Calculated properties

Tl2MgSnTe4 [I-42m] by an independent-particle absorption spectrum (r2SCAN+rVV10, shifted to HSE06's gap) → calculated optical absorption edge minus bandgap 0.70 eV, birefringence (λ = 589 nm) 0.233, refractive index at 589 nm 4.21
Al2Mo3O12 [Pbcn] by an independent-particle absorption spectrum (r2SCAN, shifted to HSE06's gap) → calculated optical absorption edge minus bandgap 0.10 eV, birefringence (λ = 589 nm) 0.008, refractive index at 589 nm 1.93
barium manganese tantalate [P-3m1] by an independent-particle absorption spectrum (r2SCAN, shifted to HSE06's gap) → calculated optical absorption edge minus bandgap 1.20 eV, birefringence (λ = 589 nm) 0.014, refractive index at 589 nm 2.07
BaCd2P2 [P-3m1] by an independent-particle absorption spectrum (r2SCAN, shifted to HSE06's gap) → calculated optical absorption edge minus bandgap 0.06 eV
AgPtPS2 [Cmc2_1] by an independent-particle absorption spectrum (r2SCAN, shifted to HSE06's gap) → calculated optical absorption edge minus bandgap 0.45 eV, birefringence (λ = 589 nm) 0.727, refractive index at 589 nm 3.94
K2Sn2O3 [I2_13], gap: HSE06, wavelength: 589, thickness: 500 by an independent-particle absorption spectrum (r2SCAN+rVV10, shifted to HSE06's gap) → calculated optical absorption edge minus bandgap 0.05 eV, refractive index at 589 nm 2.41, birefringence (λ = 589 nm) 0.000
K2AgRhCl6 [P-3m1] by an independent-particle absorption spectrum (r2SCAN+rVV10, shifted to HSE06's gap) → calculated optical absorption edge minus bandgap 0.29 eV, birefringence (λ = 589 nm) 0.032, refractive index at 589 nm 1.90
clinopyroxene CaZnGe2O6 [C2/c] by an independent-particle absorption spectrum (r2SCAN, shifted to HSE06's gap) → calculated optical absorption edge minus bandgap 0.49 eV, birefringence (λ = 589 nm) 0.045, refractive index at 589 nm 1.82
MoTeSe [P-3m1] by an independent-particle absorption spectrum (r2SCAN, shifted to HSE06's gap) → calculated optical absorption edge minus bandgap 0.77 eV, birefringence (λ = 589 nm) 1.099, refractive index at 589 nm 4.69
Sr3GeO [Pnma] by an independent-particle absorption spectrum (r2SCAN, shifted to HSE06's gap) → calculated optical absorption edge minus bandgap 0.05 eV, birefringence (λ = 589 nm) 0.075, refractive index at 589 nm 3.52
zircon lutetium orthovanadate, gap: HSE06, wavelength: 589, thickness: 500 by an independent-particle absorption spectrum (r2SCAN, shifted to HSE06's gap) → calculated optical absorption edge minus bandgap 0.26 eV, refractive index at 589 nm 2.12, birefringence (λ = 589 nm) 0.173
half-Heusler ZrPtSn, gap: own, wavelength: 2000, thickness: 500 by r2SCAN → calculated optical absorption edge minus bandgap 0.83 eV, calculated E_P at the smallest direct gap 1.30 eV, refractive index at 2000 nm 3.87, birefringence (λ = 2000 nm) 0.000
YBiCr2O8 [F222], gap: HSE06, wavelength: 193, thickness: 500 by an independent-particle absorption spectrum (r2SCAN+U, shifted to HSE06's gap) → calculated optical absorption edge minus bandgap 0.04 eV, refractive index at 193 nm 2.64, birefringence (λ = 193 nm) 0.412
MgMnTe2 [P-4m2], gap: HSE06, wavelength: 589, thickness: 200 by an independent-particle absorption spectrum (r2SCAN, shifted to HSE06's gap) → calculated optical absorption edge minus bandgap 0.04 eV, refractive index at 589 nm 2.52, birefringence (λ = 589 nm) 0.041
CaMnSnO4 [Pmc2_1], gap: own, wavelength: 589, thickness: 50 by r2SCAN+U → calculated optical absorption edge minus bandgap 1.12 eV, calculated E_P at the smallest direct gap 0.02 eV, refractive index at 589 nm 2.11, birefringence (λ = 589 nm) 0.018
La2Bi4O9 [C2] by an independent-particle absorption spectrum (r2SCAN, shifted to HSE06's gap) → calculated optical absorption edge minus bandgap 0.16 eV